At the r²SCAN level, trigonal Ni3Zn2Ge in P-3m1, no. 164 (remark: metallic, and in good metals electrons carry most of the heat) shows a Pugh's ratio B/G of 4.01, a longitudinal speed of sound of 5.08 km s⁻¹, a transverse wave speed cT of 2.20 km s⁻¹, a mean sound speed of 2.48 km s⁻¹, a Debye temperature (ΘD) of 325 K and a κ_min of 1.0 W m⁻¹ K⁻¹.

At the r2SCAN+U+rVV10 level, monoclinic CoMn2O6 in C2/m, no. 12 shows a Pugh's ratio B/G of 1.60, a longitudinal speed of sound of 5.42 km s⁻¹, a transverse wave speed cT of 3.17 km s⁻¹, a mean sound speed of 3.51 km s⁻¹, a Debye temperature (ΘD) of 481 K and a κ_min of 1.4 W m⁻¹ K⁻¹.

According to r²SCAN, orthorhombic Au2GaBi in Pmmn, no. 59 (remark: metallic, and in good metals electrons carry most of the heat) has a Pugh's ratio B/G of 5.29, a longitudinal speed of sound of 2.94 km s⁻¹, a transverse wave speed cT of 1.14 km s⁻¹, a mean sound speed of 1.30 km s⁻¹, a Debye temperature (ΘD) of 137 K and a κ_min of 0.37 W m⁻¹ K⁻¹.

According to r²SCAN, orthorhombic K2ZnSi2O6 in C2221, no. 20 has a Pugh's ratio B/G of 1.76, a longitudinal speed of sound of 5.63 km s⁻¹, a transverse wave speed cT of 3.20 km s⁻¹, a mean sound speed of 3.56 km s⁻¹, a Debye temperature (ΘD) of 437 K and a κ_min of 1.1 W m⁻¹ K⁻¹.

At the r2SCAN+rVV10 level, YMgBi2 in P4/nmm (remark: metallic, and in good metals electrons carry most of the heat) shows a Pugh's ratio B/G of 1.97, a longitudinal speed of sound of 3.34 km s⁻¹, a transverse wave speed cT of 1.84 km s⁻¹, a mean sound speed of 2.05 km s⁻¹, a Debye temperature (ΘD) of 202 K and a κ_min of 0.43 W m⁻¹ K⁻¹.

According to r2SCAN+rVV10, orthorhombic rubidium tetrathiophosphate in Pnma, no. 62 has a Pugh's ratio B/G of 2.20, a longitudinal speed of sound of 3.38 km s⁻¹, a transverse wave speed cT of 1.80 km s⁻¹, a mean sound speed of 2.01 km s⁻¹, a Debye temperature (ΘD) of 194 K and a κ_min of 0.41 W m⁻¹ K⁻¹.

At the r2SCAN+rVV10 level, monoclinic MnTiS4 in P2/m, no. 10 shows a Pugh's ratio B/G of 1.80, a longitudinal speed of sound of 4.45 km s⁻¹, a transverse wave speed cT of 2.51 km s⁻¹, a mean sound speed of 2.80 km s⁻¹, a Debye temperature (ΘD) of 311 K and a κ_min of 0.74 W m⁻¹ K⁻¹.

According to r²SCAN, triclinic CuIn2GeO6 in P1, no. 1 has a Pugh's ratio B/G of 2.46, a longitudinal speed of sound of 6.10 km s⁻¹, a transverse wave speed cT of 3.13 km s⁻¹, a mean sound speed of 3.51 km s⁻¹, a Debye temperature (ΘD) of 468 K and a κ_min of 1.4 W m⁻¹ K⁻¹.

At the r²SCAN level, Heusler Ru2TaAl in Fm-3m, no. 225 shows a Pugh's ratio B/G of 1.74, a longitudinal speed of sound of 6.27 km s⁻¹, a transverse wave speed cT of 3.58 km s⁻¹, a mean sound speed of 3.98 km s⁻¹, a Debye temperature (ΘD) of 485 K and a κ_min of 1.3 W m⁻¹ K⁻¹.

At the r2SCAN+rVV10 level, C8H9NO2S in P-1 shows a Pugh's ratio B/G of 2.47, a longitudinal speed of sound of 4.22 km s⁻¹, a transverse wave speed cT of 2.16 km s⁻¹, a mean sound speed of 2.42 km s⁻¹, a Debye temperature (ΘD) of 342 K and a κ_min of 1.1 W m⁻¹ K⁻¹.

According to r²SCAN, L21 UAu2In (remark: metallic, and in good metals electrons carry most of the heat) has a Pugh's ratio B/G of 4.30, a longitudinal speed of sound of 3.07 km s⁻¹, a transverse wave speed cT of 1.29 km s⁻¹, a mean sound speed of 1.46 km s⁻¹, a Debye temperature (ΘD) of 156 K and a κ_min of 0.40 W m⁻¹ K⁻¹.

At the r²SCAN level, orthorhombic FeRh2Pt5 in Fmmm, no. 69 (remark: metallic, and in good metals electrons carry most of the heat) shows a Pugh's ratio B/G of 2.57, a longitudinal speed of sound of 4.62 km s⁻¹, a transverse wave speed cT of 2.34 km s⁻¹, a mean sound speed of 2.62 km s⁻¹, a Debye temperature (ΘD) of 319 K and a κ_min of 0.86 W m⁻¹ K⁻¹.

At the r²SCAN level, monoclinic ZrPdSi3 in P2/m, no. 10 (remark: metallic, and in good metals electrons carry most of the heat) shows a Pugh's ratio B/G of 2.06, a longitudinal speed of sound of 6.45 km s⁻¹, a transverse wave speed cT of 3.50 km s⁻¹, a mean sound speed of 3.91 km s⁻¹, a Debye temperature (ΘD) of 457 K and a κ_min of 1.2 W m⁻¹ K⁻¹.

According to r²SCAN, tetragonal SrCuIn5 in P4/mmm, no. 123 (remark: metallic, and in good metals electrons carry most of the heat) has a Pugh's ratio B/G of 2.94, a longitudinal speed of sound of 3.14 km s⁻¹, a transverse wave speed cT of 1.52 km s⁻¹, a mean sound speed of 1.71 km s⁻¹, a Debye temperature (ΘD) of 174 K and a κ_min of 0.40 W m⁻¹ K⁻¹.

According to r²SCAN, FePtAl2 in P4/mmm (remark: metallic, and in good metals electrons carry most of the heat) has a Pugh's ratio B/G of 2.17, a longitudinal speed of sound of 5.47 km s⁻¹, a transverse wave speed cT of 2.92 km s⁻¹, a mean sound speed of 3.26 km s⁻¹, a Debye temperature (ΘD) of 408 K and a κ_min of 1.1 W m⁻¹ K⁻¹.

According to r²SCAN, monoclinic SrB2Se4 in P21/c, no. 14 has a Pugh's ratio B/G of 1.91, a longitudinal speed of sound of 3.95 km s⁻¹, a transverse wave speed cT of 2.20 km s⁻¹, a mean sound speed of 2.45 km s⁻¹, a Debye temperature (ΘD) of 258 K and a κ_min of 0.58 W m⁻¹ K⁻¹.

At the r²SCAN level, BiMg2O4 in Fd-3m shows a Pugh's ratio B/G of 3.05, a longitudinal speed of sound of 5.58 km s⁻¹, a transverse wave speed cT of 2.66 km s⁻¹, a mean sound speed of 3.00 km s⁻¹, a Debye temperature (ΘD) of 386 K and a κ_min of 1.1 W m⁻¹ K⁻¹.

According to r²SCAN, CaIrSn5 in P4/mmm (remark: metallic, and in good metals electrons carry most of the heat) has a Pugh's ratio B/G of 2.83, a longitudinal speed of sound of 3.58 km s⁻¹, a transverse wave speed cT of 1.76 km s⁻¹, a mean sound speed of 1.97 km s⁻¹, a Debye temperature (ΘD) of 203 K and a κ_min of 0.47 W m⁻¹ K⁻¹.

According to r2SCAN+rVV10, monoclinic BaSn2Te3 in C2/c, no. 15 has a Pugh's ratio B/G of 2.62, a longitudinal speed of sound of 2.83 km s⁻¹, a transverse wave speed cT of 1.43 km s⁻¹, a mean sound speed of 1.60 km s⁻¹, a Debye temperature (ΘD) of 143 K and a κ_min of 0.29 W m⁻¹ K⁻¹.

At the r²SCAN level, tetragonal ordered Hf0.5Ti0.5CoCuAl in P-4m2, no. 115 (remark: metallic, and in good metals electrons carry most of the heat) shows a Pugh's ratio B/G of 1.81, a longitudinal speed of sound of 5.73 km s⁻¹, a transverse wave speed cT of 3.23 km s⁻¹, a mean sound speed of 3.59 km s⁻¹, a Debye temperature (ΘD) of 447 K and a κ_min of 1.2 W m⁻¹ K⁻¹.

At the r²SCAN level, rhombohedral La2Rh3Si in R-3m, no. 166 (remark: metallic, and in good metals electrons carry most of the heat) shows a Pugh's ratio B/G of 3.47, a longitudinal speed of sound of 4.49 km s⁻¹, a transverse wave speed cT of 2.05 km s⁻¹, a mean sound speed of 2.31 km s⁻¹, a Debye temperature (ΘD) of 260 K and a κ_min of 0.68 W m⁻¹ K⁻¹.

At the r²SCAN level, tetragonal CaCu2O4 in I41/a, no. 88 shows a Pugh's ratio B/G of 2.20, a longitudinal speed of sound of 6.49 km s⁻¹, a transverse wave speed cT of 3.45 km s⁻¹, a mean sound speed of 3.86 km s⁻¹, a Debye temperature (ΘD) of 518 K and a κ_min of 1.5 W m⁻¹ K⁻¹.

According to r²SCAN, filled skutterudite Co4InSb12 (remark: metallic, and in good metals electrons carry most of the heat) has a Pugh's ratio B/G of 1.56, a longitudinal speed of sound of 4.61 km s⁻¹, a transverse wave speed cT of 2.71 km s⁻¹, a mean sound speed of 3.00 km s⁻¹, a Debye temperature (ΘD) of 317 K and a κ_min of 0.70 W m⁻¹ K⁻¹.

According to r2SCAN+rVV10, cubic ordered In0.75Ga0.25Sb in P-43m, no. 215 has a Pugh's ratio B/G of 1.95, a longitudinal speed of sound of 3.77 km s⁻¹, a transverse wave speed cT of 2.08 km s⁻¹, a mean sound speed of 2.32 km s⁻¹, a Debye temperature (ΘD) of 215 K and a κ_min of 0.43 W m⁻¹ K⁻¹.